Calculated properties

[DFT-r2SCAN] tetragonal Ca2Zn4SnGe3 (space group #115): bare intraband plasma frequency ħω_p = 4.27 eV, lowest unscreened intraband plasma energy over electric-field directions = 1.24 eV, first (lowest) plasmon energy = 13.61 eV, solar absorptance at zero transmittance = 43 %, visible transmittance T_vis at a film thickness of 10 nm = 19 %, bandwidth of hyperbolic dispersion = 0.93 eV